{"formula": "AgTaCl6", "sg": "R-3", "xc": "PET-OMAD-S+D3(BJ) (machine-learned potential)", "bulk modulus K [GPa]": 28}
{"formula": "BaAg2", "sg": "P6/mmm, No. 191", "xc": "HSEsol", "bulk modulus K [GPa]": 36}